With harmonic transition-state theory on RPBE//rev-vdW-DF2, we obtain for the reaction Mo((CH3)3CN)2Cl2* → Mo((CH3)3CN)2Cl* + Cl* on Mo(110) precovered with 5.7 CH3 per nm² (1.75 nm² cell) (remark: a ligand has nearly left the adsorbed molecule; the saddle has no imaginary mode on a rigid slab; may be too fast, as any rise to the separated fragments isn't counted; the reactant is unbound in this method, so this means little) a log10 of the forward rate constant in s⁻¹ (200 °C) of 9.7, a log10 of the forward rate constant in s⁻¹ (300 °C) of 10.1 and a log10 of the forward rate constant in s⁻¹ (400 °C) of 10.4.
With HSE06 on r2SCAN+rVV10 geometries, we obtain for antipolar orthorhombic (Pbca) HfO2 co-doped with 3.12 cat.% La and 3.12 cat.% V (zero stress, one Hf30LaVO64 special quasirandom structure (SQS)) (remark: not checked against measurements) a highest filled level relative to the polar Pca21 phase's (aligned at the anions) of -0.10 eV and a lowest empty level relative to the polar Pca21 phase's (aligned at the anions) of -0.12 eV.
With r2SCAN+rVV10, we obtain for the etch step (*N)3SiF + Cl(g) → (*N)2SiClF + *N• (Cl• breaking the Si-N back bond, from the Si side) on non-crystalline Si3N4 with areal densities of 4.3 fluorine atoms/nm² and 4.3 NH groups/nm² (site Si initially bonded to F (1.58 Å), N (1.73 Å), N (1.77 Å) and N (1.80 Å), breaking the 1.80 Å bond, 1.16 nm² cell) (remark: one patch of a glass that a learned potential made; one site of one small amorphous model; the surface is metastable, as it has a lower form) a highest occupied level of the slab (before the step, relative to vacuum) of -6.24 eV, a lowest unoccupied level of the slab (before the step, relative to vacuum) of -2.20 eV, a change in the cell's outward dipole (at the transition state, from the surface before the step) of -0.26 e Å and a Hirshfeld charge of the reacting N atom (at the transition state) of -0.33 e.
With rev-vdW-DF2, we obtain for SiHCl3(ads) → SiHCl2(ads) + Cl(ads) on TaSi2(10-12) (Si termination, Ta precoverage 17.7 nm⁻²) (1.53 nm² surface supercell) (remark: this method missed its lab check on clean surfaces' barriers; the layer has a lower arrangement that the search missed; the saddle is mainly another motion than the bond's breaking; further bonds break past the saddle) an energy of the transition state relative to the gas-phase reactant of -0.89 eV.